Simulation summary

## Sr3MgAg8 [Cm], neutral Mg_Sr defect (next to 12 Ag, 3 Mg and 1 Sr), 36-atom cell, μi = μi(pure element)
PBEsol results
E_f: 0.33 eV